compound; space group; case; theory; result; measured
YSbO4; No. 65; -; LMBJ; average electron effective mass 0.43 m_e; -
barium copper oxide BaCu3O4; No. 65; +3% biaxial strain in the (010) plane; DFT (r2SCAN); minimum optical phonon frequency ω_min at the Γ point (imaginary modes negative) 95.13 1/cm; -
LaSiGe; No. 191; -; DFT (PBEsol); E_f -0.68 eV atom⁻¹; -
RbK2ReO4; I-4; -0.8% biaxial strain in the (001) plane; hybrid DFT (HSE06); "calculated min. direct gap 3.461 eV; energy relative to the unstrained structure 0.518 meV/atom; mean in-plane stress σ∥ (positive = tensile) -0.525 GPa"; -
CuPS3; No. 136; at 4 GPa; DFT (r2SCAN); volume change -10.66 %; -
iron palladium phosphide FePdP; No. 129; -; DFT (r2SCAN); "average DOS within approximately ±0.2 eV of the Fermi level 0.565 states/eV per atom; degree of spin polarisation around EF -73.83 %; maximum atom-resolved spin moment 1.074 Bohr magnetons"; -
BiSb3S4Te2; No. 8; -; rVV10; minimum optical phonon frequency ω_min at the Γ point (imaginary modes negative) 19.88 1/cm; -
PbZnSSe; P63mc; at 2 GPa; TPSSh; calculated min. direct gap 2.078 eV; -
intermetallic ScFe; No. 221; -; DFT (r2SCAN); net magnetic moment μ 0.76 μB/atom; -
rutile HfO2; -; +1% biaxial strain in the (001) plane; HSE06+BSE; "binding energy of the lowest Q = 0 exciton 0.420 eV; refractive index n at 589 nm with electron-hole interaction 2.154"; unstrained HfO2 (phase not stated): refractive index = 1.95 (infrared)
indium oxide In2O3; No. 12; -3% uniaxial strain along [100]; hybrid DFT (HSE06); "a 13.27 Å; b-axis length 3.336 Å; unit-cell edge length c 8.380 Å; D_calc 7.601 g/cm3; mean nearest-neighbor separation 2.115 Å; shortest bond length from In to its first coordination sphere 2.048 Å"; unstrained In2O3 (cubic, Ia-3): density = 7.18 g/cm³ (298 K)
gadolinium sodium indium sulfide Gd3Na2InS6; No. 12; -; SevenNet-0 (machine-learned potential); volume per atom 24.6 Å^3/atom; -